Calculated properties

diamond-cubic Ge [Fd-3m], S on Ge's site next to a vacancy of Ge, at the measured lattice, charge +1, spin 1/2, about Cs symmetry, nucleus: Ge with 4 Ge at 2.44 to 2.48 Å, 5.85 Å from the atom with the most spin, mean of 2 alike by DFT-HSE06 (remark: probably depends on the cell's size; sensitive to the k-mesh; rough, as it's sensitive to the k-mesh; the isotropic part lacks core polarization) -> principal HFCC A(⁷³Ge), smallest in magnitude -8.19 MHz, ⁷³Ge A-tensor principal component (second largest in magnitude) -8.47 MHz, principal ⁷³Ge HFCC of greatest magnitude -15.1 MHz
amorphous 5:1:6 indium-gallium-zinc oxide, O atom (bonded to 3 In and 1 Zn at 1.99 to 2.20 Å), pristine structure from quench run 6 by DFT-r2SCAN (remark: such values missed their lab check; a learned potential made the glass) -> ¹⁷O C_Q 3.20 MHz, quadrupolar asymmetry parameter η_Q 0.36